Crystal; Space group; Theory; Result
NpAsSe; P21/m; DFT-HSE06; computed least direct gap 0.62 eV
RuBiSr2O6; C2/m; r2SCAN shifted to the HSE06 gap; "refractive index at 589 nm (along b) 2.62; refractive index at 589 nm (nearly perpendicular to the bc plane) 2.90; refractive index at 589 nm (at 8° from c) 2.67"
Cu4MgGe; F-43m; DFT-r2SCAN; volume 13.5 Å³/atom
Ta4AgS8; P63/mmc; DFT-r2SCAN; "colour CIELAB (L*) 57; colour CIELAB (a*) -1; colour CIELAB (b*) -6; colour CIELAB (C*) 6"